Computed values

r2SCAN+rVV10 predicts that interstitial C in Hg2ZnTe3 (Cc) (remark: with the framework broken) has a C–host binding energy for a single guest atom of -4.76 eV.
r2SCAN+rVV10 gives an interstitial C atom in ordered InAs₀.₈₇₅P₀.₁₂₅ (F4̄3m) a C–host binding energy for a single guest atom of -4.22 eV, a volume occupied by a single inserted C atom of 20.3 Å³ and a change in the cell's net magnetic moment due to a single carbon interstitial of 1.93 μB.
r²SCAN predicts that an interstitial C atom in MgHf₃N (Cmcm) has a C–host binding energy for a single guest atom of 0.83 eV, a volume occupied by a single inserted C atom of 2.8 Å³ and a change in the cell's net magnetic moment due to a single carbon interstitial of 0.00 μB.
r²SCAN gives an interstitial C atom in ScZr₃N₄ (Pm3̄m) (remark: sensitive to the k-mesh) a C–host binding energy for a single guest atom of -4.13 eV.
r²SCAN predicts that an interstitial C atom in La₃Mg₅ (Cmmm) has a C–host binding energy for a single guest atom of 0.12 eV, a volume occupied by a single inserted C atom of -21.0 Å³ and a change in the cell's net magnetic moment due to a single carbon interstitial of 0.00 μB.
r²SCAN gives an interstitial C atom in V₃B₂ (P4/mbm) a C–host binding energy for a single guest atom of -1.19 eV, a volume occupied by a single inserted C atom of 7.5 Å³ and a change in the cell's net magnetic moment due to a single carbon interstitial of 0.00 μB.
r2SCAN+rVV10 gives an interstitial C atom in ordered Mg₀.₈Cd₀.₂Te (P3m1) a C–host binding energy for a single guest atom of -5.17 eV, a volume occupied by a single inserted C atom of 11.9 Å³ and a change in the cell's net magnetic moment due to a single carbon interstitial of 2 μB.
r²SCAN predicts that interstitial C in Co2MnSn (Fm-3m) (remark: sensitive to the k-mesh) has a C–host binding energy for a single guest atom of -1.87 eV.
r²SCAN predicts that an interstitial C atom in Al₅Ge (Cmmm) has a C–host binding energy for a single guest atom of -1.15 eV, a volume occupied by a single inserted C atom of 6.4 Å³ and a change in the cell's net magnetic moment due to a single carbon interstitial of 0.00 μB.
r²SCAN predicts that an interstitial C atom in Ti₃ZnN (Cmcm) has a C–host binding energy for a single guest atom of -0.16 eV, a volume occupied by a single inserted C atom of 6.4 Å³ and a change in the cell's net magnetic moment due to a single carbon interstitial of 0.00 μB.
r²SCAN gives the C self-interstitial in TiTa₂C₂ (C2/c) a C–host binding energy for a single guest atom of 2.06 eV, a volume occupied by a single inserted C atom of 1.9 Å³ and a change in the cell's net magnetic moment due to a single carbon interstitial of 0.00 μB.
r²SCAN predicts that an interstitial C atom in Ti₂InN (P6₃/mmc) has a C–host binding energy for a single guest atom of -2.60 eV, a volume occupied by a single inserted C atom of 9.6 Å³ and a change in the cell's net magnetic moment due to a single carbon interstitial of 1.35 μB.
r²SCAN predicts that interstitial C in MnNi5 (Cmmm) has a C–host binding energy for a single guest atom of -0.77 eV, a volume occupied by a single inserted C atom of 7.9 Å³ and a change in the cell's net magnetic moment due to a single carbon interstitial of -1.58 μB.
r²SCAN gives an interstitial C atom in Hf₂Se (dihafnium selenide) (P6₃/mmc) a C–host binding energy for a single guest atom of 1.99 eV, a volume occupied by a single inserted C atom of 3.7 Å³ and a change in the cell's net magnetic moment due to a single carbon interstitial of 0.00 μB.
r2SCAN+rVV10 predicts that an interstitial C atom in BiIn₄Te₃ (I4/mmm) has a C–host binding energy for a single guest atom of -3.36 eV, a volume occupied by a single inserted C atom of 9.2 Å³ and a change in the cell's net magnetic moment due to a single carbon interstitial of 0.00 μB.